First-principles data

[DFT (LDA)] ZnTe (zinc telluride), -0.8% axial strain in the [111] direction: calculated VBM–CBM gap = 1.28 eV [experiment: unstrained ZnTe (cubic, F-43m): band gap 2.26 eV (300 K)]
[DFT-PBEsol] LiHfIrPb [F-43m, no. 216]: C44 = 87.13 GPa, Poisson's ratio (Voigt–Reuss–Hill average) = 0.307, isotropic aggregate VP = 3.998 km s⁻¹, polycrystalline shear wave velocity = 2.109 km s⁻¹, Debye characteristic temperature from elastic data = 272.8 K